Relaxed structures from a DFT study of these cases:
- HfCl4 adsorbed on a full inhibitor layer of phenylphosphonic acid (bound by PhPO3H2 + OH* → PC6H5O3* + H* + H2O; 3.3 per nm²) on amorphous HfO2 with 6.7 OH per nm²
- the reaction [C6H6O3P]* + HfCl4 → Cl* + [C6H6O3P]HfCl3* at a full inhibitor layer of phenylphosphonic acid (bound by PhPO3H2 + OH* → PC6H5O3* + H* + H2O; 3.3 per nm²) on amorphous HfO2 with 6.7 OH per nm²
- the reaction O-H* + HfCl4 → O-HfCl3* + HCl at a full inhibitor layer of phenylphosphonic acid (bound by PhPO3H2 + OH* → PC6H5O3* + H* + H2O; 3.3 per nm²) on amorphous HfO2 with 6.7 OH per nm²
- HfCl4 adsorbed on a full inhibitor layer of phenylphosphonic acid (bound by PhPO3H2 + OH* → PC6H5O3* + H* + H2O; 3.3 per nm²), less one molecule per cell, on amorphous HfO2 with 6.7 OH per nm²
- the reaction [C6H5O3P]H* + HfCl4 → [C6H5O3P]HfCl3* + HCl at a full inhibitor layer of phenylphosphonic acid (bound by PhPO3H2 + OH* → PC6H5O3* + H* + H2O; 3.3 per nm²), less one molecule per cell, on amorphous HfO2 with 6.7 OH per nm²
- the reaction HfCl4 → HfCl3* + Cl* at a full inhibitor layer of phenylphosphonic acid (bound by PhPO3H2 + OH* → PC6H5O3* + H* + H2O; 3.3 per nm²), less one molecule per cell, on amorphous HfO2 with 6.7 OH per nm²
- the reaction O-H* + HfCl4 → O-HfCl3* + HCl at a full inhibitor layer of phenylphosphonic acid (bound by PhPO3H2 + OH* → PC6H5O3* + H* + H2O; 3.3 per nm²), less one molecule per cell, on amorphous HfO2 with 6.7 OH per nm²

They can include metastable forms and reference structures, such as a clean host or a free molecule. Learned potentials proposed many of the starting structures, and made any amorphous part.

A slab (C24Cl4H34Hf29O71P4), relaxed in r2SCAN+rVV10 with the first 49 atoms held:
166
Lattice="11.0452 0 0 -0.3012 10.8186 0 0 0 32.5" pbc="T T F"
H 3.936 6.808 6
O 4.147 7.473 6.655
H 0.503 1.544 7.021
H 2.618 3.776 7.005
O 1.034 0.885 7.479
O 1.971 3.436 7.627
H 6.892 8.544 7.691
O 1.544 9.102 7.869
O 9.528 8.735 8.066
Hf 3.057 7.979 8.209
H 4.377 10.627 8.22
O 2.018 6.307 8.3
O 4.565 9.685 8.312
O 6.901 8.257 8.61
Hf -0.088 9.996 8.559
O 10.165 4.413 8.75
Hf 2.333 1.742 8.914
O 4.261 1.958 8.916
Hf 1.026 4.792 8.981
H 6.879 6.044 8.958
O 9.872 0.572 9.287
O 6.962 5.309 9.578
O 7.571 2.533 9.751
Hf 8.725 8.243 9.782
O 1.72 0.124 9.932
Hf 5.617 9.168 10.042
O 1.548 3.061 10.13
Hf 8.717 4.309 10.109
O 3.958 7.954 10.117
Hf 5.618 2.347 10.356
O 9.403 6.454 10.389
O 10.53 9.066 10.431
O 5.564 0.263 10.567
Hf 8.797 1.012 10.78
O 7.66 9.826 10.836
O 0.983 5.385 10.872
O 5.046 4.194 10.951
O 6.887 7.56 10.973
O 9.74 2.813 11.216
Hf 6.206 5.764 11.69
O 1.466 8.172 11.661
Hf 0.733 10.249 11.7
Hf -0.152 6.857 11.828
Hf 0.517 3.438 11.92
O 7.726 4.499 11.956
O 4.279 2.079 12.061
O 6.846 1.814 12.203
Hf 3.387 7.977 12.179
O 5.192 9.052 12.168
O 10.05 0.151 12.219
O 1.029 1.484 12.312
O 4.145 6.136 12.381
O 2.886 10.254 12.497
Hf 5.273 0.333 12.677
O 10.282 5.025 12.654
O 9.384 8.085 12.749
Hf 3.981 3.895 12.822
Hf 7.35 8.738 12.779
O 2.056 4.011 13.206
Hf 7.566 3.147 13.544
O 6.714 6.919 13.456
O 5.797 4.417 13.595
O 6.75 10.513 13.588
O 0.525 9.832 13.763
O 0.395 6.816 13.925
Hf 10.864 1.052 13.965
O 8.95 1.784 14.059
O 0.034 3.152 14.219
O 2.917 8.224 14.191
H 5.705 4.865 14.494
Hf 2.422 10.299 14.523
O 4.528 0.302 14.654
O 3.956 2.873 14.714
O 8.177 4.799 14.651
Hf 10.159 5.025 14.681
Hf 10.04 8.529 14.685
O 1.789 1.238 14.85
O 7.935 8.702 14.85
O 6.655 2.098 15.028
Hf 1.956 3.247 15.248
O 3.1 5.241 15.248
O 9.669 10.469 15.235
Hf 8.032 0.373 15.291
Hf 7.41 6.671 15.35
Hf 1.942 6.884 15.261
O 9.432 6.753 15.576
O 5.788 5.591 15.915
Hf 5.026 1.752 16.11
O 0.804 5.122 16.059
O 0.522 8.143 16.177
O 6.435 0.089 16.519
H 0.971 8.89 16.622
O 2.23 9.946 16.607
O 9.645 3.968 16.689
O 9.131 1.508 16.837
O 0.552 2.426 16.756
O 3.373 7.287 16.753
H 0.299 4.994 16.879
Hf 4.183 5.424 16.968
O 3.336 3.361 17.05
P 10.141 2.584 17.218
O 7.181 7.644 17.226
H 3.412 8.011 17.425
H 6.179 10.464 17.383
H 8.397 4.258 17.549
O 4.05 0.729 17.736
O 6.139 2.598 17.709
H 3.07 3.038 17.922
P 2.793 10.391 17.972
O 7.686 4.59 18.198
H 9.497 6.901 18.247
H -0.021 9.567 18.258
P 6.417 3.789 18.604
O 5.249 4.765 18.553
P 6.83 7.984 18.645
O 3.451 9.139 18.609
O 6.771 9.58 18.736
C 10.185 2.692 19.003
H 0.869 3.973 18.983
C 1.82 0.004 19.12
O 5.475 7.453 19.091
C 0.294 10.15 19.116
Cl 2.637 5.938 19.192
H 8.503 1.409 19.348
C 9.327 7.023 19.312
C 0.11 3.501 19.596
H 6.289 9.868 19.552
C 9.241 2.06 19.805
C 8.101 7.502 19.776
H 0.232 6.357 19.876
C 2.2 0.752 20.236
H 3.151 1.273 20.245
H 5.309 1.609 20.171
C 10.318 6.707 20.225
H 9.582 9.67 20.238
C 10.528 10.195 20.236
C 6.493 3.393 20.334
Hf 3.848 7.888 20.34
C 5.766 2.323 20.848
H 7.679 5.123 20.794
C 0.113 3.712 20.965
C 7.886 7.681 21.145
C 9.248 2.267 21.178
C 7.1 4.303 21.197
Cl 5.045 9.832 21.209
C 0.197 0.07 21.365
C 1.387 0.78 21.357
H 0.874 4.345 21.407
H 6.94 8.056 21.51
C 10.094 6.854 21.59
Cl 1.906 8.35 21.57
H 8.499 1.781 21.793
C 10.189 3.105 21.756
Cl 4.694 6.449 22.009
C 8.884 7.352 22.05
H 1.694 1.345 22.229
C 5.642 2.171 22.224
H 10.623 0.062 22.253
H -0.168 6.598 22.29
H 5.082 1.335 22.623
C 6.972 4.149 22.567
H 10.179 3.271 22.828
C 6.239 3.089 23.083
H 8.711 7.486 23.111
H 7.437 4.869 23.23
H 6.13 2.976 24.155

A slab (C24Cl4H34Hf29O71P4), relaxed in r2SCAN+rVV10 with the first 49 atoms held:
166
Lattice="11.0452 0 0 -0.3012 10.8186 0 0 0 32.5" pbc="T T F"
H 3.936 6.808 6
O 4.147 7.473 6.655
H 0.503 1.544 7.021
H 2.618 3.776 7.005
O 1.034 0.885 7.479
O 1.971 3.436 7.627
H 6.892 8.544 7.691
O 1.544 9.102 7.869
O 9.528 8.735 8.066
Hf 3.057 7.979 8.209
H 4.377 10.627 8.22
O 2.018 6.307 8.3
O 4.565 9.685 8.312
O 6.901 8.257 8.61
Hf -0.088 9.996 8.559
O 10.165 4.413 8.75
Hf 2.333 1.742 8.914
O 4.261 1.958 8.916
Hf 1.026 4.792 8.981
H 6.879 6.044 8.958
O 9.872 0.572 9.287
O 6.962 5.309 9.578
O 7.571 2.533 9.751
Hf 8.725 8.243 9.782
O 1.72 0.124 9.932
Hf 5.617 9.168 10.042
O 1.548 3.061 10.13
Hf 8.717 4.309 10.109
O 3.958 7.954 10.117
Hf 5.618 2.347 10.356
O 9.403 6.454 10.389
O 10.53 9.066 10.431
O 5.564 0.263 10.567
Hf 8.797 1.012 10.78
O 7.66 9.826 10.836
O 0.983 5.385 10.872
O 5.046 4.194 10.951
O 6.887 7.56 10.973
O 9.74 2.813 11.216
Hf 6.206 5.764 11.69
O 1.466 8.172 11.661
Hf 0.733 10.249 11.7
Hf -0.152 6.857 11.828
Hf 0.517 3.438 11.92
O 7.726 4.499 11.956
O 4.279 2.079 12.061
O 6.846 1.814 12.203
Hf 3.387 7.977 12.179
O 5.192 9.052 12.168
O 10.043 0.161 12.231
O 1.046 1.476 12.323
O 4.149 6.134 12.36
O 2.876 10.213 12.53
O 10.27 5.023 12.627
Hf 5.248 0.329 12.679
O 9.374 8.085 12.732
Hf 3.981 3.913 12.815
Hf 7.335 8.747 12.777
O 2.059 4.052 13.212
Hf 7.549 3.145 13.543
O 6.692 6.93 13.456
O 5.788 4.415 13.608
O 6.734 10.524 13.6
O 0.512 9.822 13.757
O 0.393 6.806 13.909
Hf 10.862 1.055 13.97
O 8.943 1.802 14.1
O 0.04 3.142 14.144
O 2.981 8.167 14.239
H 5.711 4.85 14.513
O 4.497 0.266 14.646
O 8.164 4.818 14.603
Hf 2.4 10.207 14.584
O 3.932 2.841 14.676
Hf 10.142 5.023 14.652
Hf 10.025 8.536 14.658
O 7.934 8.711 14.831
O 1.79 1.177 14.903
O 6.619 2.093 15.025
Hf 1.957 3.223 15.207
O 3.24 5.296 15.233
Hf 1.947 6.811 15.25
O 9.643 10.486 15.25
Hf 8.007 0.392 15.304
Hf 7.426 6.677 15.334
O 9.439 6.756 15.551
O 0.817 5.053 15.959
O 5.868 5.543 15.966
Hf 4.969 1.713 16.065
O 0.559 8.204 16.058
O 6.407 0.072 16.519
O 0.464 2.417 16.623
O 9.583 4.028 16.625
O 2.524 9.767 16.645
H 0.405 4.989 16.834
O 9.063 1.583 16.926
O 3.275 3.411 17.011
Hf 4.271 5.422 17.042
H 0.519 8.374 17.009
H -0.099 10.433 17.013
P 10.1 2.677 17.176
O 2.724 6.802 17.176
O 7.281 7.693 17.218
H 6.037 10.334 17.317
O 6.06 2.487 17.685
H 8.056 4.181 17.697
O 3.873 0.869 17.777
H 3.088 2.995 17.863
H 2.622 7.456 17.877
P 2.691 10.467 17.989
C -0.085 10.489 18.091
O 5.065 7.01 18.189
H 8.896 9.939 18.271
O 7.44 4.453 18.418
P 6.346 7.78 18.405
H 1.186 4.029 18.551
O 5.886 9.295 18.625
P 6.182 3.562 18.734
O 4.957 4.464 18.757
H 4.911 9.356 18.841
C 9.795 10.224 18.806
C 1.095 10.78 18.756
C 10.399 2.946 18.932
H 8.909 6.474 18.946
O 3.278 9.468 19.041
C 0.491 3.675 19.306
Cl 0.724 7.543 19.259
H 8.681 1.913 19.645
H 6.476 0.853 19.806
C 9.54 2.503 19.925
C 8.465 6.77 19.888
C 7.232 7.421 19.906
C 1.364 0.132 20.155
C 9.786 10.291 20.188
C 6.343 2.923 20.383
C 6.479 1.558 20.631
C 0.761 3.941 20.64
H 2.243 0.495 20.682
H 8.889 10.042 20.744
Hf 2.339 8.542 20.793
H 1.645 4.508 20.909
Cl 3.594 6.589 20.94
C -0.116 10.722 20.859
H 10.092 6.025 21.058
C 9.13 6.516 21.079
C 6.694 7.852 21.125
H 6.219 4.897 21.247
H 5.763 8.401 21.152
C 9.794 2.779 21.264
C 6.329 3.835 21.442
C 10.93 3.49 21.624
H 0.169 0.044 21.931
C 6.633 1.11 21.937
H 9.107 2.422 22.021
H 6.751 0.052 22.13
Cl 3.746 9.96 22.1
C 8.574 6.909 22.289
C 7.359 7.587 22.312
Cl 0.891 8.155 22.62
C 6.453 3.376 22.745
H 0.089 3.702 22.667
C 6.611 2.016 22.992
H 9.105 6.711 23.212
H 6.929 7.918 23.251
H 6.433 4.083 23.566
H 6.714 1.659 24.01

A slab (C24H34Hf28O71P4), relaxed in r2SCAN+rVV10 with the first 49 atoms held:
161
Lattice="11.0452 0 0 -0.3012 10.8186 0 0 0 32.5" pbc="T T F"
H 3.936 6.808 6
O 4.147 7.473 6.655
H 0.503 1.544 7.021
H 2.618 3.776 7.005
O 1.034 0.885 7.479
O 1.971 3.436 7.627
H 6.892 8.544 7.691
O 1.544 9.102 7.869
O 9.528 8.735 8.066
Hf 3.057 7.979 8.209
H 4.377 10.627 8.22
O 2.018 6.307 8.3
O 4.565 9.685 8.312
O 6.901 8.257 8.61
Hf -0.088 9.996 8.559
O 10.165 4.413 8.75
Hf 2.333 1.742 8.914
O 4.261 1.958 8.916
Hf 1.026 4.792 8.981
H 6.879 6.044 8.958
O 9.872 0.572 9.287
O 6.962 5.309 9.578
O 7.571 2.533 9.751
Hf 8.725 8.243 9.782
O 1.72 0.124 9.932
Hf 5.617 9.168 10.042
O 1.548 3.061 10.13
Hf 8.717 4.309 10.109
O 3.958 7.954 10.117
Hf 5.618 2.347 10.356
O 9.403 6.454 10.389
O 10.53 9.066 10.431
O 5.564 0.263 10.567
Hf 8.797 1.012 10.78
O 7.66 9.826 10.836
O 0.983 5.385 10.872
O 5.046 4.194 10.951
O 6.887 7.56 10.973
O 9.74 2.813 11.216
Hf 6.206 5.764 11.69
O 1.466 8.172 11.661
Hf 0.733 10.249 11.7
Hf -0.152 6.857 11.828
Hf 0.517 3.438 11.92
O 7.726 4.499 11.956
O 4.279 2.079 12.061
O 6.846 1.814 12.203
Hf 3.387 7.977 12.179
O 5.192 9.052 12.168
O 10.053 0.163 12.217
O 1.051 1.487 12.33
O 4.15 6.126 12.356
O 2.866 10.206 12.534
O 10.278 5.025 12.634
Hf 5.255 0.324 12.665
O 9.367 8.088 12.732
Hf 3.978 3.92 12.825
Hf 7.329 8.729 12.782
O 2.058 4.034 13.243
Hf 7.575 3.141 13.524
O 6.695 6.913 13.459
O 5.789 4.385 13.623
O 6.737 10.509 13.585
O 0.507 9.834 13.738
O 0.393 6.822 13.918
Hf 10.867 1.051 13.966
O 8.952 1.781 14.074
O 0.03 3.141 14.18
O 2.974 8.167 14.234
H 5.719 4.819 14.538
O 4.492 0.257 14.598
O 8.18 4.8 14.619
Hf 2.39 10.19 14.59
Hf 10.152 5.028 14.656
Hf 10.013 8.547 14.653
O 3.91 2.873 14.77
O 1.769 1.162 14.948
O 7.918 8.705 14.857
O 6.649 2.055 14.969
O 3.26 5.401 15.218
Hf 8.012 0.37 15.285
Hf 1.932 3.217 15.267
Hf 1.926 6.849 15.278
O 9.651 10.486 15.254
Hf 7.433 6.64 15.353
O 9.466 6.766 15.549
Hf 5.011 1.68 15.991
O 0.803 5.076 15.952
O 5.867 5.518 15.965
O 0.618 8.376 16.008
O 6.419 0.087 16.544
O 2.783 9.717 16.646
O 0.434 2.43 16.689
O 9.567 4.041 16.692
H 0.455 4.973 16.848
O 9.028 1.573 16.889
H 0.605 8.721 16.909
Hf 4.235 5.504 17.037
O 2.98 3.745 17.135
H 0.096 10.766 17.079
P 10.051 2.664 17.2
O 2.574 6.824 17.282
O 7.385 7.458 17.294
H 6.141 10.255 17.298
O 5.935 2.708 17.518
O 3.648 1.116 17.568
H 8.102 4.204 17.738
H 2.818 7.644 17.729
H 2.939 3.129 17.876
P 2.894 10.524 17.945
O 4.974 7.215 17.997
C 0.12 10.436 18.111
H 9.054 10.065 18.166
P 6.345 7.804 18.353
O 7.528 4.367 18.531
O 6.192 9.314 18.55
P 6.158 3.63 18.689
C 9.981 10.053 18.727
H 0.864 4.171 18.809
O 5.034 4.649 18.792
H 4.844 9.648 18.766
C 1.328 10.401 18.816
C 10.248 2.799 18.987
O 3.833 9.857 18.97
H 6.303 0.808 19.229
H 8.848 6.59 19.284
H 8.688 1.435 19.493
C 0.206 3.636 19.488
C 9.449 2.098 19.88
C 6.901 7.197 19.948
C 8.191 6.706 20.138
C 9.978 9.686 20.067
C 6.239 1.32 20.179
C 6.179 2.712 20.213
C 1.312 10.056 20.172
H 9.05 9.392 20.543
H 2.241 10.029 20.725
C 0.117 9.717 20.793
C 0.396 3.769 20.855
H 5.043 7.72 20.901
C 6.05 7.341 21.048
H 1.185 4.412 21.229
C 9.631 2.233 21.251
H 5.981 10.33 21.323
C 6.231 0.594 21.363
C 6.106 3.381 21.436
C 8.626 6.358 21.412
H 6.053 4.463 21.46
H 9.624 5.959 21.545
C 10.626 3.068 21.74
H 0.115 9.452 21.844
H 8.993 1.681 21.931
C 6.489 7.003 22.321
C 7.779 6.511 22.503
C 6.16 1.26 22.581
C 6.1 2.651 22.617
H 10.775 3.169 22.81
H 5.824 7.117 23.17
H 6.152 0.696 23.506
H 8.12 6.24 23.495
H 6.045 3.169 23.567

A slab (C24H34Hf28O71P4), relaxed in r2SCAN+rVV10 with the first 49 atoms held:
161
Lattice="11.0452 0 0 -0.3012 10.8186 0 0 0 32.5" pbc="T T F"
H 3.936 6.808 6
O 4.147 7.473 6.655
H 0.503 1.544 7.021
H 2.618 3.776 7.005
O 1.034 0.885 7.479
O 1.971 3.436 7.627
H 6.892 8.544 7.691
O 1.544 9.102 7.869
O 9.528 8.735 8.066
Hf 3.057 7.979 8.209
H 4.377 10.627 8.22
O 2.018 6.307 8.3
O 4.565 9.685 8.312
O 6.901 8.257 8.61
Hf -0.088 9.996 8.559
O 10.165 4.413 8.75
Hf 2.333 1.742 8.914
O 4.261 1.958 8.916
Hf 1.026 4.792 8.981
H 6.879 6.044 8.958
O 9.872 0.572 9.287
O 6.962 5.309 9.578
O 7.571 2.533 9.751
Hf 8.725 8.243 9.782
O 1.72 0.124 9.932
Hf 5.617 9.168 10.042
O 1.548 3.061 10.13
Hf 8.717 4.309 10.109
O 3.958 7.954 10.117
Hf 5.618 2.347 10.356
O 9.403 6.454 10.389
O 10.53 9.066 10.431
O 5.564 0.263 10.567
Hf 8.797 1.012 10.78
O 7.66 9.826 10.836
O 0.983 5.385 10.872
O 5.046 4.194 10.951
O 6.887 7.56 10.973
O 9.74 2.813 11.216
Hf 6.206 5.764 11.69
O 1.466 8.172 11.661
Hf 0.733 10.249 11.7
Hf -0.152 6.857 11.828
Hf 0.517 3.438 11.92
O 7.726 4.499 11.956
O 4.279 2.079 12.061
O 6.846 1.814 12.203
Hf 3.387 7.977 12.179
O 5.192 9.052 12.168
O 10.052 0.163 12.217
O 1.051 1.487 12.331
O 4.15 6.126 12.355
O 2.866 10.205 12.536
O 10.277 5.025 12.633
Hf 5.253 0.324 12.665
O 9.368 8.089 12.732
Hf 3.978 3.921 12.826
Hf 7.328 8.729 12.783
O 2.058 4.033 13.242
Hf 7.574 3.142 13.524
O 6.696 6.912 13.458
O 5.789 4.386 13.624
O 6.737 10.509 13.586
O 0.507 9.835 13.738
O 0.394 6.821 13.917
Hf 10.867 1.051 13.966
O 8.951 1.782 14.072
O 0.029 3.14 14.181
O 2.975 8.164 14.234
H 5.72 4.823 14.541
O 4.49 0.258 14.599
O 8.182 4.799 14.621
Hf 2.389 10.189 14.594
Hf 10.154 5.029 14.653
Hf 10.013 8.548 14.652
O 3.91 2.872 14.768
O 7.918 8.702 14.857
O 1.767 1.161 14.951
O 6.648 2.057 14.97
O 3.255 5.396 15.218
Hf 8.01 0.375 15.285
Hf 1.933 3.22 15.268
Hf 1.925 6.848 15.278
O 9.649 10.487 15.253
Hf 7.436 6.639 15.353
O 9.469 6.766 15.548
Hf 5.009 1.681 15.993
O 0.802 5.076 15.953
O 5.863 5.519 15.958
O 0.622 8.384 16.004
O 6.419 0.088 16.544
O 2.797 9.71 16.645
O 0.438 2.437 16.694
O 9.572 4.048 16.699
H 0.428 4.966 16.839
O 9.03 1.579 16.885
H 0.603 8.725 16.906
Hf 4.236 5.503 17.037
O 2.988 3.739 17.133
H 0.111 10.791 17.08
P 10.053 2.668 17.204
O 2.577 6.825 17.281
O 7.39 7.446 17.297
H 6.143 10.254 17.296
O 5.938 2.704 17.522
O 3.648 1.111 17.569
H 8.104 4.206 17.742
H 2.821 7.648 17.723
H 2.937 3.128 17.878
P 2.902 10.516 17.945
O 4.978 7.214 17.995
H 9.06 10.088 18.149
C 0.129 10.441 18.105
P 6.35 7.799 18.352
O 7.527 4.369 18.532
O 6.202 9.31 18.543
P 6.158 3.63 18.691
C 9.986 10.055 18.711
H 0.862 4.165 18.828
O 5.034 4.648 18.79
H 4.855 9.645 18.764
C 1.335 10.382 18.811
C 10.245 2.793 18.991
O 3.845 9.855 18.971
H 6.287 0.807 19.243
H 8.846 6.578 19.295
H 8.68 1.428 19.482
C 0.201 3.626 19.501
C 9.441 2.087 19.877
C 6.9 7.196 19.951
C 9.977 9.662 20.043
C 8.188 6.7 20.146
C 6.227 1.324 20.191
C 6.178 2.717 20.218
C 1.314 10.006 20.159
H 9.045 9.367 20.512
H 2.242 9.958 20.713
C 0.115 9.664 20.771
C 0.386 3.75 20.871
H 5.042 7.729 20.897
C 6.047 7.347 21.048
C 9.617 2.213 21.249
H 1.174 4.389 21.253
H 5.956 10.339 21.343
C 6.215 0.604 21.378
C 6.112 3.392 21.438
C 8.619 6.356 21.422
H 6.068 4.474 21.457
H 9.615 5.954 21.56
C 10.611 3.043 21.748
H 0.109 9.376 21.816
H 8.975 1.658 21.923
C 6.482 7.012 22.323
C 7.77 6.517 22.511
C 6.151 1.277 22.593
C 6.102 2.668 22.622
H 10.756 3.137 22.818
H 5.815 7.131 23.17
H 6.14 0.717 23.521
H 8.108 6.248 23.505
H 6.053 3.191 23.57

A slab (C24H34Hf28O71P4), relaxed in r2SCAN+rVV10 with the first 49 atoms held:
161
Lattice="11.0452 0 0 -0.3012 10.8186 0 0 0 32.5" pbc="T T F"
H 3.936 6.808 6
O 4.147 7.473 6.655
H 0.503 1.544 7.021
H 2.618 3.776 7.005
O 1.034 0.885 7.479
O 1.971 3.436 7.627
H 6.892 8.544 7.691
O 1.544 9.102 7.869
O 9.528 8.735 8.066
Hf 3.057 7.979 8.209
H 4.377 10.627 8.22
O 2.018 6.307 8.3
O 4.565 9.685 8.312
O 6.901 8.257 8.61
Hf -0.088 9.996 8.559
O 10.165 4.413 8.75
Hf 2.333 1.742 8.914
O 4.261 1.958 8.916
Hf 1.026 4.792 8.981
H 6.879 6.044 8.958
O 9.872 0.572 9.287
O 6.962 5.309 9.578
O 7.571 2.533 9.751
Hf 8.725 8.243 9.782
O 1.72 0.124 9.932
Hf 5.617 9.168 10.042
O 1.548 3.061 10.13
Hf 8.717 4.309 10.109
O 3.958 7.954 10.117
Hf 5.618 2.347 10.356
O 9.403 6.454 10.389
O 10.53 9.066 10.431
O 5.564 0.263 10.567
Hf 8.797 1.012 10.78
O 7.66 9.826 10.836
O 0.983 5.385 10.872
O 5.046 4.194 10.951
O 6.887 7.56 10.973
O 9.74 2.813 11.216
Hf 6.206 5.764 11.69
O 1.466 8.172 11.661
Hf 0.733 10.249 11.7
Hf -0.152 6.857 11.828
Hf 0.517 3.438 11.92
O 7.726 4.499 11.956
O 4.279 2.079 12.061
O 6.846 1.814 12.203
Hf 3.387 7.977 12.179
O 5.192 9.052 12.168
O 10.052 0.163 12.218
O 1.05 1.487 12.329
O 4.152 6.126 12.356
O 2.866 10.206 12.532
O 10.277 5.025 12.634
Hf 5.257 0.324 12.664
O 9.367 8.088 12.732
Hf 3.979 3.92 12.824
Hf 7.329 8.729 12.782
O 2.059 4.034 13.24
Hf 7.576 3.141 13.524
O 6.696 6.913 13.458
O 5.789 4.386 13.624
O 6.739 10.509 13.584
O 0.508 9.834 13.739
O 0.392 6.823 13.918
Hf 10.868 1.052 13.968
O 8.954 1.782 14.076
O 0.031 3.142 14.179
O 2.974 8.166 14.234
H 5.719 4.822 14.539
O 4.493 0.256 14.597
O 8.179 4.799 14.621
Hf 2.39 10.192 14.589
Hf 10.151 5.027 14.657
Hf 10.013 8.546 14.653
O 3.911 2.873 14.769
O 1.771 1.164 14.944
O 7.918 8.705 14.856
O 6.65 2.054 14.967
O 3.252 5.395 15.22
Hf 8.012 0.37 15.286
Hf 1.933 3.221 15.267
Hf 1.924 6.85 15.279
O 9.651 10.486 15.254
Hf 7.432 6.642 15.354
O 9.464 6.765 15.548
Hf 5.012 1.68 15.99
O 0.799 5.078 15.955
O 5.861 5.522 15.959
O 0.612 8.37 16.011
O 6.42 0.087 16.545
O 2.771 9.724 16.644
O 0.436 2.428 16.686
O 9.568 4.039 16.694
H 0.443 4.973 16.848
O 9.029 1.571 16.893
H 0.598 8.717 16.912
Hf 4.233 5.502 17.038
O 2.979 3.743 17.137
H 0.086 10.74 17.075
P 10.054 2.662 17.202
O 2.576 6.826 17.282
O 7.381 7.461 17.292
H 6.141 10.255 17.298
O 5.939 2.714 17.511
O 3.655 1.118 17.569
H 8.106 4.205 17.745
H 2.822 7.646 17.729
H 2.943 3.123 17.875
P 2.888 10.529 17.944
O 4.972 7.212 17.999
C 0.115 10.432 18.113
H 9.05 10.048 18.181
P 6.342 7.804 18.353
O 7.527 4.373 18.533
O 6.186 9.314 18.549
P 6.159 3.631 18.688
C 9.978 10.055 18.74
H 0.893 4.145 18.802
O 5.032 4.647 18.793
H 4.835 9.646 18.764
C 1.323 10.421 18.817
C 10.258 2.798 18.988
O 3.823 9.852 18.967
H 6.299 0.805 19.213
H 8.861 6.633 19.281
H 8.68 1.457 19.502
C 0.225 3.626 19.485
C 9.448 2.114 19.885
C 6.901 7.193 19.945
C 8.199 6.725 20.133
C 9.98 9.721 20.088
C 6.238 1.313 20.166
C 6.18 2.705 20.207
C 1.311 10.112 20.182
H 9.054 9.431 20.572
H 2.241 10.105 20.735
C 0.119 9.78 20.812
C 0.413 3.768 20.852
H 5.025 7.652 20.896
C 6.04 7.297 21.042
H 1.209 4.404 21.223
C 6.236 0.581 21.346
C 9.628 2.258 21.256
H 5.984 10.317 21.3
C 6.114 3.368 21.434
C 8.636 6.366 21.403
H 6.063 4.45 21.463
H 9.642 5.985 21.534
C 10.632 3.086 21.74
H 8.981 1.719 21.938
H 0.12 9.544 21.87
C 6.48 6.944 22.311
C 7.781 6.48 22.492
C 6.173 1.242 22.568
C 6.113 2.633 22.61
H 10.777 3.195 22.809
H 5.807 7.021 23.157
H 6.171 0.673 23.491
H 8.122 6.196 23.481
H 6.068 3.146 23.564
